Computed values

Hg5CrNi2O8 (space group P4/mmm) / r²SCAN / density 10.29 g/cm³ / mean distance to the nearest neighbour 2.125 Å / lattice constant a 4.393 Å / lattice constant c 10.87 Å / mean distance from the Hg site to its 6 nearest neighbours 2.468 Å
Ga2SbAs (space group Pmn2_1) / r²SCAN / density 5.432 g/cm³ / mean distance to the nearest neighbour 2.504 Å
OsSbP (space group Pmn2_1) / r²SCAN / density 10.50 g/cm³ / mean distance to the nearest neighbour 2.439 Å / lattice constant a 3.095 Å / lattice constant b 5.554 Å / lattice constant c 6.311 Å / mean distance from the Os site to its 6 nearest neighbours 2.525 Å
Si (space group I4/mmm) / GGA-PBEsol / density 3.295 g/cm³ / mean distance to the nearest neighbour 2.579 Å / lattice constant a 3.313 Å / lattice constant c 2.579 Å / mean distance from the Si site to its 14 nearest neighbours 2.843 Å [measured: Si (cubic, Fd-3m): density = 2.328 g/cm³ (300 K)]
KGaOS (space group Pmm2) / r²SCAN / density 3.182 g/cm³ / mean distance to the nearest neighbour 2.179 Å / lattice constant a 3.305 Å / lattice constant b 3.749 Å / lattice constant c 6.606 Å / mean distance from the S site to its 2 nearest neighbours 2.273 Å
SrMgNiPdSi2 (space group P2_1/m) / r²SCAN / density 5.001 g/cm³ / mean distance to the nearest neighbour 2.570 Å / lattice constant a 7.249 Å / lattice constant b 4.191 Å / lattice constant c 7.283 Å / β of the conventional cell 90.10 °
BaSrPt2Zn3 (space group Cm) / r²SCAN / density 8.521 g/cm³ / mean distance to the nearest neighbour 2.749 Å / lattice constant a 11.26 Å / lattice constant b 4.152 Å / lattice constant c 7.667 Å / β of the conventional cell 118.1 °
Ir2Ni (space group Pnma) / r²SCAN / density 18.64 g/cm³ / mean distance to the nearest neighbour 2.606 Å / lattice constant a 5.303 Å / lattice constant b 3.762 Å / lattice constant c 7.917 Å / mean distance from the Ir site to its 12 nearest neighbours 2.653 Å
Au2GeS3 (space group Imm2) / GGA-PBEsol / density 7.198 g/cm³ / mean distance to the nearest neighbour 2.329 Å / lattice constant a 4.044 Å / lattice constant b 11.46 Å / lattice constant c 5.603 Å / mean distance from the Au site to its 4 nearest neighbours 2.470 Å
MgScSn6 (space group P4/mmm) / r²SCAN / density 6.550 g/cm³ / mean distance to the nearest neighbour 3.231 Å / lattice constant a 6.561 Å / lattice constant c 4.603 Å / mean distance from the Sn site to its 12 nearest neighbours 3.272 Å
MnFe4Co2Pt (space group I4/mmm) / GGA-PBEsol / density 10.34 g/cm³ / mean distance to the nearest neighbour 2.489 Å / lattice constant a 5.753 Å / lattice constant c 5.736 Å / mean distance from the Pt site to its 8 nearest neighbours 2.489 Å
C6Cl4BrNO (space group P2_1) / r2SCAN+D3(BJ) / density 2.350 g/cm³ / mean distance to the nearest neighbour 1.502 Å / lattice constant a 8.181 Å / lattice constant b 3.806 Å / lattice constant c 14.72 Å / β of the conventional cell 93.50 °